Within r²SCAN, diffusion of fluorine atoms along the Σ9 coincidence-site-lattice symmetric tilt boundary (221)[1-10] in fcc iridium (remark: this method missed its lab check) is found to have a vacancy-mediated migration barrier of substitutional F on Ir sites along [1-10], as an F–vacancy pair of 1.72 eV, a vacancy-mediated migration barrier of substitutional F on Ir sites along [11-4], as an F–vacancy pair of 2.28 eV, a barrier to interstitial diffusion of F along [1-10] of 0.16 eV and a barrier to interstitial diffusion of F along [11-4] of 2.85 eV.